Simulation summary

## Pd(C₃H₂O₄)₂²⁻ (aq), square planar, singlet, ligand bound by 4 carboxyl O; ligand, in any protonation state: malonate
ωB97M-V/SMD//B3LYP-D4 with no outer waters results
Pd charge in Knizia's intrinsic atomic orbital scheme: 0.97 e
mean intrinsic atomic orbital charge per malonate ligand: -1.48 e